When amorphous Bi50Pb50 oxide is calculated with DFT-r2SCAN (remark: a learned potential made the glass), the ε(0) is 19.5.
We ran DFT-r2SCAN on glassy Si0.53Al0.34Y0.13O0.88N0.59 (remark: a learned potential made the glass) and found that its ε(0) is 9.06.